| compound | space group | functional | remark | enthalpy of mixing ΔH$_{mix}$ from the P4/mbm end members Y$_2$Zn$_2$Pb and Y$_2$Zn$_2$Al [meV per atom] |
|---|---|---|---|---|
| Y$_4$Zn$_4$AlPb | No. 83 | vdW-DF3-opt2 | doubtful: it includes the strain energy of another functional's geometry | -11.90 |